Calculated properties

amorphous HfO2 with 6.7 F per nm², reaction Ru(tmm)(CO)3 → Ru(tmm)(CO)2* + CO (Ru(tmm)(CO)3 = tricarbonyl(trimethylenemethane)ruthenium) at a full inhibitor layer of butanethiol (bound by BuSH + F* → C4H9S* + HF; 4.2 per nm²), 1.19 nm² cell by r2SCAN+rVV10 (remark: a surface atom is drawn up, over an unknown barrier; an unconfirmed saddle; one patch of a glass that a learned potential made; the slab has a lower form) -> reacting Ru···F separation at the transition state 2.91 Å, reacting Ru···C separation at the transition state 3.06 Å